{"compound": "yttrium indium nitride YInN₂", "space_group": "R3̄m, rhombohedral", "method": "GGA-PBEsol", "calculated band gap E_g [eV]": 1.65}
{"compound": "GaAsP₂Se₆", "space_group": "P2₁, monoclinic", "system": "-2% (100) biaxial strain", "method": "PBE0@PBE", "calculated band gap E_g [eV]": 1.50}
{"compound": "ordered ZnSe₀.₅Te₀.₅", "space_group": "P3m1, trigonal", "system": "ε_[0001] = -1.2%, uniaxial", "measured": "unstrained ZnSe0.5Te0.5 (alloy, F-43m): band gap 2.3 eV", "method": "PBE+D3(BJ)", "calculated band gap E_g [eV]": 0.77}
{"compound": "Pb3TiZr2O9", "space_group": "Cmmm", "system": "at 12 GPa", "method": "r2SCAN+rVV10", "calculated band gap E_g [eV]": 2.93}
{"compound": "Y-Ni-Al compound YNiAl", "space_group": "P6̄2m, hexagonal", "method": "GGA-PBE", "calculated band gap E_g [eV]": 0.00}
{"compound": "ordered SnS₀.₅Se₀.₅", "space_group": "Pmm2, orthorhombic", "system": "ε_[010] = -1%, uniaxial", "method": "LDA+SOC", "calculated band gap E_g [eV]": 0.00}
{"compound": "ordered Ga₀.₅Al₀.₅As₀.₅Sb₀.₅", "space_group": "P3m1, trigonal", "system": "-1.5% equibiaxial strain in (0001), other strain components zero", "method": "PBE0", "remark": "doubtful: the run may have ended in a false, metastable or unconverged electronic or spin state", "calculated band gap E_g [eV]": 0.47}
{"compound": "Ga₂AlBSb₄", "space_group": "Cm, monoclinic", "method": "LDA", "remark": "doubtful: the gap is so narrow that the bands may be crossed or inverted", "calculated band gap E_g [eV]": 0.10}
{"compound": "corundum-type In2O3", "space_group": "R-3c", "measured": "optical gap 3.7 eV (corundum (α))", "method": "HSE06@PBE", "calculated band gap E_g [eV]": 2.65}
{"compound": "ordered Mg₀.₅Zn₀.₅SiAs₂", "space_group": "I4̄, tetragonal", "system": "uniaxially strained by -3.6% along [110], zero transverse strain", "method": "PW91", "calculated band gap E_g [eV]": 1.14}
{"compound": "rhombohedral double perovskite Ba₂BiSbO₆", "method": "WC", "calculated band gap E_g [eV]": 1.63}
{"compound": "wurtzite tin carbide", "space_group": "P6₃mc, hexagonal", "system": "initialized in the wurtzite phase", "method": "LDA", "calculated band gap E_g [eV]": 0.98}